Computed values

When Zr2PdSb (space group P21/m) is calculated with r²SCAN, the mean Bader atomic volume of zirconium is 15.9 Å3, the mean Bader atomic volume of palladium is 24.6 Å3 and the mean Bader atomic volume of antimony is 28.4 Å3.
When trigonal BaCaNi3 (space group P3m1) is calculated with r2SCAN+rVV10, the mean Bader atomic volume of barium is 37.2 Å3, the mean Bader atomic volume of calcium is 31.9 Å3 and the mean Bader atomic volume of nickel is 17.8 Å3.
When PbGdF5 (space group C2/c) is calculated with r²SCAN, the mean Bader atomic volume of lead is 20.2 Å3, the mean Bader atomic volume of gadolinium is 13.5 Å3 and the mean Bader atomic volume of fluorine is 13.4 Å3.
When tetragonal Na2BaGeTe4 (space group I-42m) is calculated with r2SCAN+rVV10, the mean Bader atomic volume of sodium is 10.8 Å3, the mean Bader atomic volume of barium is 28.5 Å3, the mean Bader atomic volume of germanium is 19.4 Å3 and the mean Bader atomic volume of tellurium is 47.0 Å3.
We ran r²SCAN on monoclinic CsLaCdO3 (space group P21/m) and found that its mean Bader atomic volume of cesium is 36.2 Å3, its mean Bader atomic volume of lanthanum is 19.7 Å3, its mean Bader atomic volume of cadmium is 20.8 Å3 and its mean Bader atomic volume of oxygen is 17.3 Å3.
When orthorhombic Mg3Ni2Ge3 (space group Cmcm) is calculated with r²SCAN, the mean Bader atomic volume of magnesium is 6.2 Å3, the mean Bader atomic volume of nickel is 18.0 Å3 and the mean Bader atomic volume of germanium is 24.7 Å3.
We ran r2SCAN+rVV10 on RbNaIn2Br8 (space group I-4m2) and found that its mean Bader atomic volume of rubidium is 27.0 Å3, its mean Bader atomic volume of sodium is 11.3 Å3, its mean Bader atomic volume of indium is 19.2 Å3 and its mean Bader atomic volume of bromine is 43.8 Å3.
We ran r²SCAN on tetragonal CrFeIr2 (space group P4/mmm) and found that its mean Bader atomic volume of chromium is 9.6 Å3, its mean Bader atomic volume of iron is 9.4 Å3 and its mean Bader atomic volume of iridium is 17.4 Å3.
When orthorhombic CrCoNi6 (space group Amm2) is calculated with r²SCAN, the mean Bader atomic volume of chromium is 9.6 Å3, the mean Bader atomic volume of cobalt is 10.8 Å3 and the mean Bader atomic volume of nickel is 11.0 Å3.
We ran r2SCAN+rVV10 on triclinic C19H11Br2NO (space group P-1) and found that its mean Bader atomic volume of carbon is 10.3 Å3, its mean Bader atomic volume of hydrogen is 6.7 Å3, its mean Bader atomic volume of oxygen is 18.1 Å3, its mean Bader atomic volume of nitrogen is 11.7 Å3 and its mean Bader atomic volume of bromine is 36.1 Å3.
We ran r²SCAN on tetragonal GdScSi (space group I4/mmm) and found that its mean Bader atomic volume of gadolinium is 21.1 Å3, its mean Bader atomic volume of scandium is 14.4 Å3 and its mean Bader atomic volume of silicon is 33.3 Å3.
When Sr2RuIrIn4 (space group Amm2) is calculated with r²SCAN, the mean Bader atomic volume of strontium is 19.6 Å3, the mean Bader atomic volume of ruthenium is 25.0 Å3, the mean Bader atomic volume of iridium is 27.9 Å3 and the mean Bader atomic volume of indium is 25.6 Å3.